Computed values

Compound; Functional; Work of separation (WoS) [J m⁻²]; Shortest interatomic distance across the interface [angstrom]; Interface dipole [eV]
P42/mnm SnO2(100)/I-42d CuInSe2(110) stack; r2SCAN+rVV10; 0.691; 2.00; 1.18